Simulation summary

DD-PBE0 on HSE06 geometries run on wurtzite AlN in P63mc, Li on Al's site next to Li on Al's site, charge -1, spin 1/2, about C1 symmetry, nucleus: N with 4 Al at 1.89 to 1.90 Å, 2.83 Å from the atom with the most spin (remark: the ground state is unsure) finished: ¹⁴N Fermi contact hyperfine constant = 5.47 MHz, axial part b of the ¹⁴N hyperfine interaction (A∥ = a_iso + 2b) = 1.47 MHz, ¹⁴N nuclear quadrupole coupling constant = 0.16 MHz, site spin magnetisation (Voronoi-cell integration) = 0.026 electrons
CCSD(T)//ωB97X-D3(BJ) run on the gas-phase ligand exchange MoI4 + SiCl4 → MoClI3 + SiCl3I (remark: not checked against measurements) finished: ΔH of reaction at 298 K = 35.4 kJ mol⁻¹
r²SCAN+rVV10 run on hydroxylated α-Al2O3(0001), with 15.3 bridging OH per nm², reaction O-H* + VOCl3 → O-VOCl2* + HCl (first ligand exchange), 1.37 nm² cell (remark: not checked against measurements) finished: ΔE_rxn from the separated reactants to the separated products = -0.36 eV, energy of reaction from isolated reactants to isolated products, at the best site identified = -0.98 eV, E(adsorbed products) − E(separated reactants), before desorption = -0.98 eV, ΔE_des of the gaseous product = 0.62 eV
HSE06 on r²SCAN geometries run on amorphous InGaZnO_x (In/Ga/Zn molar ratio 3/2/1), O atom (bonded to 2 Ga and 1 Zn at 1.81 to 1.96 Å), quenched sample no. 7, free of defects (remark: such values missed their lab check; a learned potential made the glass) finished: ¹⁷O NMR quadrupolar coupling parameter C_Q = 5.71 MHz